Q: What does GGA-PBE give for TaNbN2(11-20) surface (space group No. 187) (7.4 Å thick)?
A: The work function is 4.25 eV.